compound & symmetry & theory & remark & net magnetization [Bohr magnetons per atom] \\
\hline
YWO$_3$N & P4$_1$, tetragonal & r²SCAN & - & 0.00 \\
NbNF$_2$ & I4cm, tetragonal & r²SCAN & - & 0.00 \\
Cu2MgTe2 & Fdd2 & r²SCAN & - & 0.00 \\
LiMgTiF$_6$ & P312, trigonal & r²SCAN & the magnetic order is undecided & 0.11 \\
Ba$_2$Re$_2$O$_9$ & P4/nmm, tetragonal & PBEsol & - & 0.00 \\
CsIr5S8 & C2/m & r²SCAN & - & 0.00 \\
Tl$_2$W$_3$Te$_7$I$_6$ & P31m, trigonal & r2SCAN+rVV10 & - & 0.00 \\
V$_5$W$_5$Si$_6$ & Cm, monoclinic & r²SCAN & - & 0.00 \\
Ca2CuZn2P3 & P63/mmc & r²SCAN & - & 0.00 \\
Ti$_2$SiO$_5$ & I4$_1$/amd, tetragonal & r²SCAN & - & 0.00 \\
Fe$_5$NiB$_2$ & Amm2, orthorhombic & r²SCAN & - & 1.70 \\
ZrTi$_2$O & Cmmm, orthorhombic & r2SCAN+rVV10 & - & 0.00 \\
MgPdBe$_4$ & F$\bar{4}$3m, cubic & r²SCAN & - & 0.00 \\
GaPON$_2$ & P2$_1$, monoclinic & r²SCAN & - & 0.00 \\
wolframite InTaO$_4$ & - & r²SCAN & - & 0.00 \\
NdBN$_3$H$_3$ & P6$_3$/m, hexagonal & r2SCAN+rVV10 & 4f moments left out & 0.00 \\
Ti$_5$Ge$_2$Si & I4/mcm, tetragonal & r²SCAN & - & 0.00 \\
HfSi$_3$ & Cmcm, orthorhombic & r²SCAN & - & 0.00 \\
BaPdSi$_3$ & I4mm, tetragonal & r²SCAN & - & 0.00 \\
Ca$_2$V$_3$O$_8$ & C2/m, monoclinic & r2SCAN+U & the magnetic order is undecided & 0.23 \\
NaLi$_{11}$P$_4$ & Pm$\bar{3}$m, cubic & r2SCAN+rVV10 & - & 0.00 \\
Te$_3$Se$_3$ & R3, rhombohedral & r2SCANh & - & 0.00 \\
Ag$_2$HgSiTe$_2$Se$_2$ & C2, monoclinic & r2SCAN+rVV10 & - & 0.00 \\
YTaRu2Os2Sn2 & P-4m2 & r²SCAN & - & 0.00 \\